First-principles data

GGA-PBEsol gives Ba₇NiTa₁₆O₄₈ (space group Cm) a crystallographic density D_x of 7.12 g/cm3 and an energy above the convex hull of competing phases of 51 meV/atom.
r2SCAN meta-GGA predicts that a dilute Ru dopant in FeB-type hafnium monosilicide (space group Pnma) has a solution energy of Ru of 0.27 eV, a solution energy of Ru at the solubility limit of 1.54 eV and a ΔV per Ru atom of 6.4 Å^3.
G0W0 with spin-orbit coupling predicts that Mg₂CdS₃ (space group Cc) has a calculated electronic band gap of 4.30 eV.
HSE06 hybrid DFT gives Ra₃Te₂O₉ (space group P6₃/mmc) a calculated minimum direct band gap of 4.33 eV.
GGA-PBEsol gives the (0 1 3) facet of Y₂Cu₂Zn (space group Immm) a work function φ of 3.35 eV.
r2SCAN+rVV10 predicts that the (10-10) facet of Y₃SiN₂ (space group P6₃/mmc) has a surface energy of 1.21 J m⁻².
GGA-PBEsol gives Pt₃Ge (space group I4/mcm) a surface energy weighted by Wulff facet area fractions of 1.59 J m⁻², a flatness of the equilibrium crystal shape of 1, an elongation of the crystal's equilibrium form of 1.07, a sphericity (Wulff construction) of 0.94 and a formation energy of a 5 nm nanoparticle of -0.150 eV per atom.
r2SCAN meta-GGA predicts that Sr₂Rh₃Sn (space group R-3m) has a cell volume per atom of 20.6 A^3/atom.
GGA-PBEsol gives Ti3O4 (space group I4/mmm) a G of 128 GPa and a Young's modulus E of 326 GPa.
r2SCAN meta-GGA predicts that Zn₄CoSn₃P₁₆O₄₈ (space group P1) has a cell volume per atom of 13.0 A^3/atom.
r2SCAN meta-GGA predicts that WRu2 (space group I41/amd) has a crystallographic density D_x of 14.91 g/cm3, an energy above the convex hull of competing phases of 55 meV/atom, a cohesive energy of the solid of 6.84 eV per atom and a total density of states (TDOS) at E_F of 0.72 per eV per atom.
r2SCAN meta-GGA predicts that ThGeSe (space group I4/mmm) has a calculated electronic band gap of 0.00 eV.
r2SCAN meta-GGA gives Rh₃Al₄ (space group R-3m) a net magnetic moment μ of 0.00 Bohr magnetons per atom.
r2SCAN meta-GGA gives BaMg₃Ga₂ (space group C2/m) a G of 24 GPa and a Young's modulus E of 61 GPa.
r2SCAN+rVV10 predicts that CuMg₂InTe₄ (space group I-42m) has a crystallographic density D_x of 4.82 g/cm3, an energy above the convex hull of competing phases of 23 meV/atom and a cohesive energy of the solid of 3.20 eV per atom.
HSE06 hybrid DFT predicts that LiGeSbTe3 (space group P3m1) has a calculated minimum direct band gap of 1.19 eV.